First-principles data

Within B1WC, substitutional Cl on the S site (site 1 of 3) in Cs₂Ag₂ZrS₃Se (No. 1) (substituted fraction x = 1/12) is found to have a computed largest energy gap near the Fermi level of 1.671 eV, a computed HOMO-LUMO gap of 1.029 eV, a total spin magnetic moment of the cell of 1 μB and a max. atomic spin moment m_s of 0.257 μB. Within GGA-PBEsol, substitutional Zn on the Ga site in Ta₄GaP (No. 124) (substituted fraction x = 1/4) is found to have a near-Fermi-level density of states (DOS, window half-width ≈ 0.4 eV) of 0.548 states/eV per atom. Within GGA-PBEsol, the (100) surface plane of orthorhombic indium tungstate (t_film = 13.5 Å) is found to have a surface formation energy of 0.34 J/m². The (001) surface plane of Ni₄ZnO₅ (No. 71) (t_film = 21.9 Å) was studied in r²SCAN (remark: not the ground state), where its EA equals 4.26 eV. Within LDA, a neutral Mg vacancy defect in MgSc₂In (No. 225) (supercell size: 32 atoms) is found to have a near-Fermi-level density of states (DOS, window half-width ≈ 0.4 eV) of 0.875 states/eV per atom. The (11-20) surface plane of YAgSe₂ (No. 164) (t_film = 12.1 Å) was studied in mBEEF, where its EA equals 3.73 eV. The (101) surface plane of Ba₃Sr₄ (No. 139) (t_film = 9.5 Å) was studied in r2SCAN+D4, where its work function φ equals 2.44 eV. Within HSE, the (010) surface plane of Ga₂S₂Te (No. 9) (t_film = 10.4 Å) is found to have a valence band maximum below the vacuum level of 6.01 eV. Within r²SCAN, the (100) surface plane of Hf₂MoSi₂ (No. 127) (t_film = 9.9 Å) is found to have a near-Fermi-level density of states (DOS, window half-width ≈ 0.2 eV) of 0.730 states/eV per atom. La₁₀Ge₃As₃ (No. 189) was studied in HSE, where its near-Fermi-level density of states (DOS, window half-width ≈ 0.4 eV) equals 0.746 states/eV per atom. The (100) surface of CaPd4In2 (P42/mnm) (3.9 Å film) was studied in HSE, where its work function φ equals 4.08 eV. Within r²SCAN, the (001) surface of In2VO5 (Cmcm) (10.3 Å film) is found to have a net spin moment of 0.12 μB/atom. The (11-20) surface plane of In₄P₂AsSb (No. 156) (t_film = 6.4 Å) was studied in vdW-DF2, where its EA equals 4.57 eV. Y3Ge2 (P4/mbm) was studied in HSE, where its near-Fermi-level density of states (DOS, window half-width ≈ 0.2 eV) equals 0.679 states/eV per atom. MgNi4Ga3 (R-3m) was studied in HISS, where its near-Fermi-level density of states (DOS, window half-width ≈ 0.2 eV) equals 0.255 states/eV per atom. The (101) surface of HgGa2Po4 (I-42m) (5.5 Å film) was studied in GGA-PBEsol, where its valence band maximum below the vacuum level equals 4.93 eV. Within HSE, AgCu2AuSn2 (C2/c) is found to have a near-Fermi-level density of states (DOS, window half-width ≈ 0.4 eV) of 0.284 states/eV per atom. Within HSE, BaWN₃ (No. 12) is found to have a computed minimum vertical band gap of 2.196 eV. Within rVV10, a neutral Mo-on-Te antisite (site 1 of 3) in Mo₄SSe₄Te₃ (No. 8) (relative to the pure elements, supercell of 24 atoms) is found to have a formation energy of 3.78 eV. Within GGA-PBEsol, substitutional Mo on the Nb site (site 3 of 3) in Ta₇Nb₅ (No. 65) (substituted fraction x = 1/10) is found to have a near-Fermi-level density of states (DOS, window half-width ≈ 0.4 eV) of 1.303 states/eV per atom. ScZr₃O (No. 221) was studied in WC, where its near-Fermi-level density of states (DOS, window half-width ≈ 0.4 eV) equals 0.999 states/eV per atom. Substitutional Sc on the Ti site in Ti₂AlC MAX phase (No. 194) (substituted fraction x = 1/16) was studied in MS-B86bl (remark: doubtful: it includes the strain energy of another functional's geometry), where its substitutional energy equals 0.80 eV. The (100) surface of BeZnSn2As4 (I-4) (5.7 Å film) was studied in HSE, where its valence band maximum below the vacuum level equals 4.85 eV. A neutral Pd-on-Ga antisite in Pd6CuGa (P4/mmm) (32-atom cell) was studied in r²SCAN, where its near-Fermi-level density of states (DOS, window half-width ≈ 0.4 eV) equals 0.892 states/eV per atom.